Simulation summary

Q: What does r²SCAN+rVV10 give for Nd2B2C2TeSe [Aea2, #41] (remark: 4f moments left out)?
A: The net magnetic moment μ is 0.0 Bohr magnetons per atom.

Task: estimate the r2SCAN result for the lanthanum neodymium oxide LaNdO3 [R3c, #161].
Answer: shear modulus 47 GPa and elastic modulus (E) 124 GPa